Simulation summary

crystal, case, method, remark, result
SiBrI2 → SiBrI + I (gas phase), -, r2SCAN-D4//ωB97X-D3(BJ), not checked against measurements, dissociation energy at 0 K 1.77 eV
baddeleyite-type HfO2, "substitutional Cr impurity at the Hf site, charge -2, spin 2, about C1 symmetry, nucleus: O with 3 Hf at 2.05 to 2.17 Å, 2.76 Å from the atom with the most spin", HSE06 hybrid DFT, -, principal component of A(¹⁷O) with the smallest absolute value -2.94 MHz; ¹⁷O principal hyperfine coupling constant (middle by magnitude) -3.07 MHz; oxygen-17 hyperfine interaction tensor eigenvalue farthest from zero -5.78 MHz; core-polarisation term of the isotropic ¹⁷O HFCC 0.42 MHz
amorphous In-Ga-Zn oxide (In:Ga:Zn = 10:1:1), "O atom (bonded to 4 In; 3.19 Å from the defect) at an O vacancy holding two H (charge +2; as one H on metal and a hydroxyl; the missing O was bonded to 2 In, 1 Ga and 1 Zn; nearest metals In at 2.1 Å, Zn at 2.2 Å, In at 2.2 Å, Ga at 2.4 Å and Ga at 3.7 Å)", HSE06 on r2SCAN geometries, such values missed their lab check; a learned potential made the glass, ¹⁷O QCC (C_Q) -3.15 MHz
the gas-phase dissociative ionization e⁻ + AlHMe2 → AlMe2⁺ + H + 2 e⁻, -, PBE0-D3(BJ)//ωB97X-D3(BJ), not checked against measurements, 0 K thermochemical threshold energy 9.61 eV